1. Al2Ba2Ga2SSe7 (space group Cm): r2SCAN+D3(BJ) (remark: doubtful: it includes the strain energy of another functional's geometry) heat of formation -1.42 eV per atom
2. Rh2SnTi (space group I4/mmm): PBEsol elastic tensor component C13 166.0 GPa, elastic tensor component C33 312.7 GPa, elastic tensor component C44 83.45 GPa, Poisson's ratio (Hill) 0.329, v_L (polycrystal) 5.560 km s⁻¹, isotropic aggregate V_S 2.807 km s⁻¹
3. zinc-blende BeO (110), t_film = 10.8 Å: HSE06 calculated direct band gap 7.403 eV; vs measured: bulk BeO (P63mc): band gap = 10.4 eV
4. Nb2Ta5 (001) (space group I4/mmm), t_film = 11.5 Å: PBEsol calculated VBM–CBM gap 0.00 eV
5. Ga2In2STe5 (space group Cm), point defect V_In⁰ (next to 1 S and 3 Te), 30 atoms per supercell: r²SCAN mean outward relaxation of the nearest neighbours around the defect -0.085 angstrom, largest atomic shift in the host crystal 1.062 angstrom
6. Au3In2Pd2, (100)-oriented film, thickness: approx. 9 Å, indexing: ordered cell: PBEsol unit cell dimension a 4.134 angstrom, cell parameter along the b axis 6.750 angstrom, average nearest-neighbor distance 2.723 angstrom, thickness excluding van der Waals radii 7.463 angstrom
7. P10Si7Sr (space group P1), point defect Te_P (site 10 of 10), with 5% tellurium: HSE06 calculated widest gap in the density of states around E_F 1.160 eV, calculated gap between the highest occupied and lowest unoccupied levels 0.000 eV
8. Cd3Zn5Te8 (space group Pmm2), Bi substituting for Te (site 5 of 6), 1 in 16: r2SCAN+D3(BJ)-ATM (remark: doubtful) substitution energy 1.96 eV